Calculated properties

With r²SCAN, we obtain for Ca3Rh2O6 (space group C2/m) a magnetization M of 0.0 μB/atom.
With GGA-PBE, we obtain for LaAu2Cd (space group Fm-3m) a magnetization M of 0.0 μB/atom.
Calculations on B3As2PO12 (space group No. 5) with r²SCAN yield a magnetization M of 0.0 μB/atom.
Calculations on Ni4Be3Ge (space group P4/mmm) with r²SCAN yield a magnetization M of 0.0 μB/atom.
With r2SCAN+rVV10, we obtain for sodium thioantimonite (space group No. 160) a magnetization M of 0.0 μB/atom.
With r²SCAN, we obtain for BeSnF4 (space group C2) a magnetization M of 0.0 μB/atom.
With r²SCAN, we obtain for Li6Cu8Al15 (space group No. 164) a magnetization M of 0.0 μB/atom.
Calculations on NaSrGaH6 (space group No. 216) with r2SCAN+rVV10 yield a magnetization M of 0.0 μB/atom.
With GGA-PBE, we obtain for Th2Cu (space group No. 140) a magnetization M of 0.0 μB/atom.
With r²SCAN, we obtain for LaRuGe (space group No. 129) a magnetization M of 0.0 μB/atom.
With r²SCAN, we obtain for Mg2CuAl3 (space group No. 194) a magnetization M of 0.0 μB/atom.
Calculations on thallium tin trichloride (space group No. 161) with r²SCAN yield a magnetization M of 0.0 μB/atom.
With HSE06, we obtain for KMgN (space group No. 129) a magnetization M of 0.0 μB/atom.
Calculations on LiRh2P (space group No. 225) with r²SCAN yield a magnetization M of 0.0 μB/atom.
With r2SCAN+rVV10, we obtain for LiNb2O4Br3 (space group Cmm2) a magnetization M of 0.0 μB/atom.
With HSE06, we obtain for LaGaTeO6 (space group No. 149) a magnetization M of 0.0 μB/atom.
Calculations on TlPbLaCl6 (space group No. 174) with r2SCAN+rVV10 yield a magnetization M of 0.0 μB/atom.
With r2SCAN+rVV10, we obtain for CsHgIBr2 (space group No. 25) a magnetization M of 0.0 μB/atom.
With optB86b-vdW, we obtain for NbSeBr (space group P63mc) a magnetization M of 0.0 μB/atom.
Calculations on PdGaSi (space group No. 216) with LDA yield a magnetization M of 0.0 μB/atom.
With r²SCAN, we obtain for PtCdGe (space group No. 216) a magnetization M of 0.0 μB/atom.
Calculations on Th2Si (space group No. 87) with r²SCAN yield a magnetization M of 0.0 μB/atom.
With r²SCAN, we obtain for Ho5Ru2Cu3 (space group No. 166) (remark: 4f moments left out) a magnetization M of 0.0 μB/atom.
With GGA-PBE, we obtain for CsTiCuBi2 (space group No. 119) a magnetization M of 0.0 μB/atom.